Computed values

## chlorinated monoclinic HfO₂(1̄11) bearing 2.3 terminal Cl nm⁻² and 6.9 bridging Cl nm⁻², etch step *HfCl3 + *O + HF(g) + H2O(g) → *HfCl3-F + *O-H + H2O(g) (HF splitting its H-F bond over HfCl3 and O, with H2O as the proton's relay), 1.31 nm² surface cell
r²SCAN+rVV10 results
remark: includes the strain of a crowded layer
r(Hf–F) for the newly formed bond, product: 1.94 Å
r(O–H) for the newly formed bond, product: 1.00 Å